First-principles data

| Compound | Space group | Case | Functional | Remark | Result |
|---|---|---|---|---|---|
| AgAsO3(110) | C2/m | 16.3 Å thick film | TASK | - | E_vac − E_VBM 5.98 eV |
| HfCuSn | P31m | gold at the copper position (Au_Cu), on 1 of 9 sublattice sites | SOGGA | - | DOS near E_F (about ±0.4 eV) 0.469 states/eV per atom |
| CaPtAl | P4/nmm | (100) surface, 6.3 Å film | AM05 | - | work function 2.87 eV |
| ScInAl2N4 | P3m1 | (11-20) surface, 8.3 Å film | HSEsol | - | calculated smallest valence-to-conduction band gap at the same k-point 2.507 eV |
| La4AsTe7 | P-4m2 | neutral interstitial arsenic (As_i), 24-atom supercell, elemental reference states | r2SCAN | doubtful: the cell's symmetry or starting geometry may have kept it from a lower structure | formation energy 3.33 eV |
| Hf3Ta4C7 | P-1 | scandium at the hafnium position (Sc_Hf) (site 2 of 2), on 1 of 6 sublattice sites | HSE06 | doubtful: it includes the strain energy of another functional's geometry | substitution energy 0.13 eV |
| CoRuNi2Si2 | Pmn2_1 | - | PBEsol | - | ΔE_mix vs. Pnma CoNiSi and Pnma RuNiSi 25.32 meV/atom; VRH Poisson's ratio 0.340; longitudinal sound speed in the polycrystalline material 6.387 km/s; isotropic aggregate V_S 3.145 km/s; Debye temperature from elastic constants 469.6 K |
| RuSn2 | I4/mcm | (100) surface, 15.9 Å film | PBEsol | - | work function 4.35 eV |
| Ti3Au3Zn3AlGa2 | P-1 | - | r2SCAN | - | volumetric mass density 9.722 g/cm^3; average nearest-neighbor distance ⟨d_NN⟩ 2.747 Å; unit cell dimension a 5.547 Å; unit-cell parameter b 5.624 Å; c 6.873 Å; average distance from Ga to its 12 nearest neighbors 2.809 Å |
| TaNbCo5Ni | P4/mmm | neutral nickel vacancy (V_Ni), 32-atom supercell, elemental reference states | r2SCAN | - | formation energy 2.24 eV |
| Nb2B3 | Cmcm | (001) surface, 4.7 Å film | HSE12s | - | work function 4.49 eV |
| HfNi3Ge2 | P63/mmc | neutral Hf-on-Ni antisite (14-fold site), 36-atom cell | PBEsol | - | DOS near E_F (about ±0.4 eV) 0.591 states/eV per atom |
| NbCrPt6 | P4/mmm | neutral niobium vacancy (V_Nb), 32 atoms per supercell | PBEsol | - | DOS near E_F (about ±0.4 eV) 0.940 states/eV per atom; spin polarisation of the electronic states near the Fermi level 47.85 %; maximum spin magnetic moment on a single atom 3.041 Bohr magnetons |
| SbS2 | - | bismuth at the sulfur position (Bi_S) (next to 1 Sb) in a sheet, on 1 of 20 sublattice sites | BLYP+D3 | doubtful: it includes the strain energy of another functional's geometry | substitution energy 1.80 eV |
| ordered Ba0.25Ca0.75Al2 | P3m1 | hafnium at the calcium position (Hf_Ca) (next to 12 Al, 3 Ba and 1 Ca), on 1 of 9 sublattice sites | PBEsol | - | unit cell dimension a 5.683 Å; c 9.222 Å; mean dopant–neighbour distance over the 16 closest atoms 3.316 Å; per-atom volume change ΔV/V_0 -1.965 % |
| Mg8Ga | I4/mmm | cadmium at the gallium position (Cd_Ga), on 1 of 8 sublattice sites | PBEsol | - | DOS near E_F (about ±0.4 eV) 0.400 states/eV per atom |
| HgZn2SSe2 | I-4m2 | - | N12-SX | - | calculated band gap 1.41 eV |
| TiSnPt2Se8 | Cm | two-dimensional crystal, number of layers: 1 | optB88-vdW | - | calculated band gap 0.57 eV |
| delafossite CuInO2 | - | phosphorus at the indium position (P_In), on 1 of 7 sublattice sites | HSE06 | - | calculated largest eigenvalue gap in the neighborhood of the Fermi level 2.044 eV; calculated HOMO-LUMO gap 2.044 eV |
| V5Al | C2/m | molybdenum at the vanadium position (Mo_V) (site 1 of 3), on 1 of 20 sublattice sites | HSE06 | - | DOS near E_F (about ±0.4 eV) 0.634 states/eV per atom |
| Ti2Ni | Fd-3m | - | MS1 | - | DOS near E_F (about ±0.4 eV) 1.177 states/eV per atom |
| LaCu3Ge2 | P6_3/mmc | - | r2SCAN | - | V/N 17.3 Å³/atom |
| Pb3Sn2S3Te2 | Cm | neutral Sn vacancy (next to 4 S and 2 Te), 30-atom cell | HSE06 | doubtful | calculated largest eigenvalue gap in the neighborhood of the Fermi level 0.506 eV |
| Ta2Mo2SSe6I | Cm | middle pair | rVV10 | - | pair association energy (negative favors association) 0.090 eV |